Formula	Symmetry	System	Theory	Remark	V/N [Å³ per atom]
Al4TeSeS2	Fmm2, no. 42	-	GGA-PBEsol	doubtful: it relaxed to a cell whose proportions differ from the given one's by over 8%	22.6
BeGeP2	I-42d, no. 122	uniaxial strain ε = +3% along [001]	RPBE	-	18.4